| crystal | symmetry | case | method | remark | result |
|---|---|---|---|---|---|
| O interstitial at a (101) twin boundary in C54-phase TiSi2 | - | solute coverage 2.49 nm⁻², axes a < b < c | r2SCAN | - | shortest O-Si distance 1.65 Å; Bader charge of the O solute -1.77 e; expansion normal to the boundary, relative to the clean one 0.16 Å |
| Ru2Al3 | I4/mmm | - | r²SCAN + SOC + Boltzmann transport | the same calculation in r2SCAN missed its lab check | electron mean free path at 295 K, as ρλ over the phonon-limited resistivity (along a) 20.9 nm; electron mean free path at 295 K, as ρλ over the phonon-limited resistivity (along c) 14.8 nm; current-weighted electron mean free path at 295 K (along a) 25.2 nm; current-weighted electron mean free path at 295 K (along c) 14.9 nm |
| interfacial Th at coincident Ir(111)/TiN(001) | - | solute coverage 1 atom per 1.02 nm², 16:11 coincidence cell, 4.3° rotation, TiN strained 3.6% and 0.3% | r2SCAN | this method missed its lab check; an idealized interface, with no sites tried inside the TiN | Rice-Wang change in the work of separation per solute atom (negative if embrittling) (solute on the TiN fracture surface) 3.03 eV; change in the work of separation per area (solute on the TiN fracture surface) 0.47 J/m² |
| reactant complex of the gas-phase abstraction Ru(PhEt)(chd) + H → Ru(cyclo[C(CHCH3)CHCHCHCHCH])(chd) + H2 | - | doublet; PhEt: ethylbenzene, chd: 1,3-cyclohexadiene | r²SCAN-D4//ωB97X-D3(BJ) | not checked against measurements | enthalpy at 298 K relative to the separated reactants -88.6 kJ/mol |
| 4H-SiC | P63mc | interstitial Pt, in its lowest form at each charge | HSE06 | not checked against measurements | transition level above the valence band top at a hydrostatic volume change of -1.5% (+2/+1) 0.719 eV; transition level above the valence band top at a hydrostatic volume change of +1.5% (+2/+1) 0.709 eV; transition level above the valence band top at -2% biaxial strain in the (001) plane (+2/+1) 0.799 eV; transition level above the valence band top at +2% biaxial strain in the (001) plane (+2/+1) 0.484 eV; transition level above the valence band top at -1% strain under uniaxial stress along [100] in the most favourable orientation (+2/+1) 0.637 eV; transition level above the valence band top at +1% strain under uniaxial stress along [100] in the most favourable orientation (+2/+1) 0.634 eV |
| the reaction TaBr* → Ta* + Br* on Al-terminated Al3Ta(110) | - | - | RPBE//rev-vdW-DF2 | - | activation barrier from the adsorbed reactant 0.98 eV |
| heavily N-doped diamond (Fd-3m, doping concentration 2.8 × 10²¹ cm⁻³, 1.56% of C lattice sites) | - | periodic impurity array (q = 0), undoped r2SCAN latt. params., site sym. 3m, w/o SOC | TASK on r²SCAN geometries | not checked against measurements | computed mean energy of the majority-spin impurity band in the gap (above the valence band edge) 2.20 eV; computed bottom of the majority-spin impurity band in the gap (above the valence band edge) 1.74 eV; computed top of the majority-spin impurity band in the gap (above the valence band edge) 2.37 eV; filling of the majority-spin impurity band in the gap 100 %; share on N of the majority-spin impurity band in the gap 27 %; share on N's neighbors of the majority-spin impurity band in the gap 47 % |
| AsH3 on O-precovered Ru(0001) (quarter monolayer, hcp hollows, 2×2 periodicity) | - | molecular adsorbate, areal density 0.99 nm⁻² | RPBE | not checked against measurements; at best metastable, as a reacted form is lower in r2SCAN+rVV10 | adsorption energy (negative if bound) -0.78 eV |